PBEsol on HSE06 geometries run on wurtzite AlN in P6_3mc, hexagonal, Y_Al–Y_Al, charge -1, spin 1/2, about Cs symmetry, nucleus: Al with 4 N at 1.87 to 1.90 Å, 5.33 Å from the atom with the most spin (remark: the isotropic part lacks core polarization) finished: ²⁷Al Fermi contact coupling A_iso = 37.0 MHz, axial part b of the aluminum-27 hyperfine interaction (A∥ = A_iso + 2b) = 0.92 MHz